{"formula": "VZn8", "sg": "I4/mmm", "xc": "r2SCAN", "average QTAIM charge of V [e]": 0.81, "average QTAIM charge of Zn [e]": -0.10}
{"formula": "CsAuUTe3", "sg": "Cmcm", "xc": "r2SCAN+rVV10", "average QTAIM charge of Cs [e]": 0.77, "average QTAIM charge of Au [e]": -0.40, "average QTAIM charge of U [e]": 1.78, "average QTAIM charge of Te [e]": -0.72}
{"formula": "LaPdCuP2", "sg": "I-4m2", "xc": "r2SCAN", "average QTAIM charge of La [e]": 1.58, "average QTAIM charge of Pd [e]": -0.34, "average QTAIM charge of Cu [e]": 0.23, "average QTAIM charge of P [e]": -0.73}
{"formula": "ordered AuIn0.5Ga0.5", "sg": "C2/m, #12", "xc": "r2SCAN", "average QTAIM charge of Au [e]": -0.73, "average QTAIM charge of In [e]": 0.78, "average QTAIM charge of Ga [e]": 0.68}
{"formula": "zirconium cobalt arsenide (Zr3CoAs2)", "sg": "Pnma, #62", "xc": "r2SCAN", "average QTAIM charge of Zr [e]": 1.34, "average QTAIM charge of Co [e]": -0.88, "average QTAIM charge of As [e]": -1.58}
{"formula": "C12H17Cl3N2Pd", "sg": "P-1, #2", "xc": "r2SCAN+rVV10", "average QTAIM charge of N [e]": -1.12, "average QTAIM charge of H [e]": 0.06, "average QTAIM charge of Pd [e]": 0.70, "average QTAIM charge of C [e]": 0.15, "average QTAIM charge of Cl [e]": -0.47}
{"formula": "palladium vanadium oxide (PdVO4)", "sg": "I4_1md, #109", "xc": "r2SCAN", "average QTAIM charge of Pd [e]": 1.55, "average QTAIM charge of V [e]": 2.25, "average QTAIM charge of O [e]": -0.95}
{"formula": "NaTlRaO3", "sg": "C2/c", "xc": "r2SCAN", "average QTAIM charge of Na [e]": 0.86, "average QTAIM charge of Tl [e]": 1.38, "average QTAIM charge of Ra [e]": 1.60, "average QTAIM charge of O [e]": -1.28}
{"formula": "MnFeB", "sg": "P-1", "xc": "r2SCAN", "average QTAIM charge of Mn [e]": 0.52, "average QTAIM charge of Fe [e]": 0.27, "average QTAIM charge of B [e]": -0.79}
{"formula": "Ac2SeSF2", "sg": "P-3m1, #164", "xc": "r2SCAN", "average QTAIM charge of Ac [e]": 2.24, "average QTAIM charge of Se [e]": -1.35, "average QTAIM charge of S [e]": -1.40, "average QTAIM charge of F [e]": -0.86}
{"formula": "Cs4OsO4", "sg": "I4/m", "xc": "r2SCAN", "average QTAIM charge of Cs [e]": 0.82, "average QTAIM charge of Os [e]": 1.54, "average QTAIM charge of O [e]": -1.20}
{"formula": "Sc-Ru-Cu compound ScRuCu2", "sg": "P4/mmm, #123", "xc": "r2SCAN", "average QTAIM charge of Sc [e]": 1.52, "average QTAIM charge of Ru [e]": -0.80, "average QTAIM charge of Cu [e]": -0.36}